TaCo (No. 221), on the lattice of VCo by WC+SOC -> mean density of states in a window of roughly ±0.2 eV centred on E_F 1.315 states/eV per atom, average Fermi velocity 4.060 10⁵ m/s, maximum local spin moment 0.000 μB
MgNi2Al (No. 225) by SG4 -> mean density of states in a window of roughly ±0.2 eV centred on E_F 0.569 states/eV per atom, average Fermi velocity 5.576 10⁵ m/s